the reaction TiF3* → TiF2* + F* on N/Ti-terminated TiN(100) was studied in r²SCAN+rVV10//rev-vdW-DF2 (remark: this method puts whole depositions too far uphill), where its reaction energy (each species adsorbed separately) equals 0.44 eV. cleavage of nitrogen from surface-bound HCN, with CH and N both staying adsorbed, on tetragonal WSi2(112) terminated by silicon was studied in RPBE//rev-vdW-DF2 (remark: not checked against measurements; the surface itself rearranges), where its reaction energy (each species adsorbed separately) equals -0.98 eV. the reaction Al(dmap)Cl2* → AlCl2* + dmap* on Al-terminated θ-CuAl2(001) (dmap: 1-dimethylamino-2-propoxide) was studied in r²SCAN+rVV10//rev-vdW-DF2 (remark: this method puts whole depositions too far uphill), where its reaction energy (each species adsorbed separately) equals 0.17 eV. Al(N(CH3)2)(acac)* → Al(acac)* + N(CH3)2* on the Al/Rh-terminated RhAl(110) surface (acac: acetylacetonate) was studied in rev-vdW-DF2 (remark: this method puts whole depositions too far uphill), where its reaction energy (each species adsorbed separately) equals 0.52 eV. The etch step *ReF4 + *F → ReF5(g) (the Re is an adatom, and takes F from the terrace) on Re(0001) with 1.0 F/nm² on the terrace (A = 1.05 nm² per surface cell) was studied in RPBE//r²SCAN+rVV10 (remark: not checked against measurements; the open-shell product is less sure), where its reaction energy (to the separated products) equals 2.26 eV, its desorption energy of the gaseous product equals 1.58 eV and its desorption energy of the gaseous product (from its lowest adsorbed form found) equals 1.92 eV. The ligand transfer F* + BCl3 → Cl* + BFCl2, which hands Cl to a top Ga atom (originally bonded to 3 F and 2 O; already with 1 Cl in place of as many F) on fluorinated β-Ga2O3(010), with 11.6 F per nm² (1.37 nm² cell) was studied in r²SCAN+rVV10 (remark: not checked against measurements; the ligand ends on another atom; the surface is metastable, as it has a lower form), where its reaction energy (from the separated reactants to the separated products) equals -0.93 eV. Within optB88-vdW//rev-vdW-DF2, the reaction RuH2(PF3)4* → RuH2(PF3)3* + PF3* on Ru/Si-terminated CsCl-type RuSi(110) (remark: this method puts whole depositions too far uphill) is found to have a reaction energy (each species adsorbed separately) of -2.11 eV. Within optB88-vdW//rev-vdW-DF2, the reaction Co(acac)2* → Co(CH3C(O)CHC(CH2)O)(acac)* + H* on Al/Co-terminated CoAl(110) (acac: acetylacetonate) (remark: this method puts whole depositions too far uphill; the program warned about an electronic state) is found to have a reaction energy (each species adsorbed separately) of -0.77 eV. The reaction MoOCl4 → MoOCl3* + Cl* on Ru(0001) with a (2×2) overlayer of 0.25 ML O in hcp hollow sites (slab cell with a surface area of 1.01 nm²) was studied in rev-vdW-DF2//r²SCAN+rVV10 (remark: not checked against measurements), where its reaction energy (from the separated reactants to the adsorbed products, with the surface annealed) equals -3.66 eV. the reaction CCHCHCCCHO* + O* → CCHCHCCCO* + OH* on Ir(211) was studied in r²SCAN+rVV10//rev-vdW-DF2 (remark: not checked against measurements), where its reaction energy (each species adsorbed separately) equals 0.09 eV. the reaction Al(N(CH3)2)3I* → Al(N(CH3)2)3* + I* on Al/Sc-terminated Al3Sc(111) was studied in rev-vdW-DF2 (remark: this method puts whole depositions too far uphill), where its reaction energy (each species adsorbed separately) equals -0.31 eV. Within rev-vdW-DF2, the reaction H2* → 2 H* on Rh(111) precovered with 3.0 PF3 per nm² (1.01 nm² cell) (remark: not checked against measurements; it may split as it lands) is found to have a reaction energy (each species adsorbed separately) of -0.55 eV. Within ωB97M-V//r²SCAN+rVV10, the reaction GeCl4 → GeCl3* + Cl* on amorphous Al2O3 with 7.2 OH/nm² (slab cell with a surface area of 1.11 nm²) (remark: not checked against measurements; a product has no bond to the surface, and might desorb; one patch of a glass that a learned potential made; the slab has a lower form) is found to have a reaction energy (from the separated reactants to the adsorbed products) of -1.09 eV. Within r²SCAN+rVV10, the reaction InMe3 → InMe2* + Me* (InMe3 = trimethylindium) at a full inhibitor layer of butanethiol (bound by BuSH → C4H9S* + ½ H2; 5.9 per nm²), less one molecule per cell, on clean Mo(110) surface (slab cell with a surface area of 1.54 nm²) (remark: not checked against measurements; other bonds change too; the inhibitors move aside, over an unknown barrier) is found to have a reaction energy (from the separated reactants to the adsorbed products) of -1.44 eV. Within optB88-vdW//r²SCAN+rVV10, the reaction O-H* + MoO2Cl2 → O-MoO2Cl* + HCl at a full inhibitor layer of ethanol (bound by EtOH + OH* → C2H5O* + H2O; 5.9 per nm²) on amorphous HfO2 with 6.7 OH per nm² (1.19 nm² cell) (remark: not checked against measurements; a surface atom is drawn up, over an unknown barrier; one patch of a glass that a learned potential made; the separated products may be too high) is found to have a reaction energy (from the separated reactants to the separated products) of 0.62 eV. The reaction [C4H11O2Si]* + Ru(tmm)(CO)3 → [C4H11O2Si]Ru(tmm)(CO)2* + CO (Ru(tmm)(CO)3 = tricarbonyl(trimethylenemethane)ruthenium) at a full inhibitor layer of butyltrihydroxysilane (bound by Si(nBu)(OH)3 + H* → SiC4H11O2* + H2O; 2.8 per nm²), less one molecule per cell, on amorphous SiO2 with 4.1 OH/nm² (slab cell with a surface area of 1.45 nm²) was studied in HSE06-D3(BJ)//r²SCAN+rVV10 (remark: not checked against measurements; one patch of a glass that a learned potential made; the slab has a lower form), where its reaction energy (from the separated reactants to the adsorbed products) equals 0.77 eV and its reaction energy (from the separated reactants to the separated products) equals 0.98 eV. the reaction AlH(N(CH3)2)* → AlH* + N(CH3)2* on Al-terminated γ-TiAl(110) was studied in RPBE//rev-vdW-DF2 (remark: this method puts whole depositions too far uphill), where its reaction energy (each species adsorbed separately) equals 0.28 eV. Within optB88-vdW//rev-vdW-DF2, the step MoI4* + H* → MoI3* + HI* on the Si-terminated (112) facet of the tetragonal phase of MoSi2 (remark: this method puts whole depositions too far uphill) is found to have a reaction energy (each species adsorbed separately) of 0.02 eV. the reaction Co(CH2CHCH2)(CO)3* → Co(CO)3* + CH2CHCH2* on Si-terminated CoSi2(111) was studied in rev-vdW-DF2 (remark: this method puts whole depositions too far uphill; an adsorbed state has a lower form, perhaps behind a barrier), where its reaction energy (each species adsorbed separately) equals -1.64 eV. Within rev-vdW-DF2, BHN(CH3)2(a) → N(CH3)2(a) + BH(a) on the tungsten (110) surface (remark: not checked against measurements) is found to have a reaction energy (each species adsorbed separately) of 0.34 eV. The reaction HfI4 → HfI3* + I* at a full inhibitor layer of acetic acid (bound by AcOH → C2H3O2* + ½ H2; 6.7 per nm²) on clean Cu(111) surface (slab cell with a surface area of 1.48 nm²) was studied in rev-vdW-DF2//r²SCAN+rVV10 (remark: not checked against measurements; the inhibitors move aside, over an unknown barrier), where its reaction energy (from the separated reactants to the adsorbed products) equals -1.62 eV. Within rev-vdW-DF2, the reaction TiCl4* + SiI3* → TiCl3* + SiClI3* on Si-terminated C49-TiSi2(021) (axes a < c < b) (remark: this method puts whole depositions too far uphill; the surface itself rearranges; an adsorbate has partly split) is found to have a reaction energy (each species adsorbed separately) of 0.11 eV. the reaction TaCl5* → TaCl4* + Cl* on Al-terminated Al3Ta(110) was studied in optB88-vdW//rev-vdW-DF2 (remark: this method puts whole depositions too far uphill; the program warned about an electronic state), where its reaction energy (each species adsorbed separately) equals -0.94 eV. Within HSE06-D3(BJ)//r²SCAN+rVV10, the reaction H* + H* → H2(g) (recombinative desorption) at the two atoms of one dimer (Si-H and Si-H) on H/Si(001)-(2×1) with ε∥ = −3.0% (lateral cell area of 2.22 nm²) (remark: not checked against measurements) is found to have a reaction energy (to the separated products) of 2.19 eV, a reaction energy (to the adsorbed products, before desorption) of 2.10 eV and a desorption energy of the gaseous product of 0.09 eV.